formula  space group  method  result
Ga6Sb5N  P31m  DFT-PBEsol  density of states within about 0.4 eV of the Fermi level 0.092 states/eV per atom; energy of mixing from GaN and GaSb in the P63mc structure 114.0 meV/atom
AlGa₅N₆  C222  DFT-PBEsol  bulk modulus 190 GPa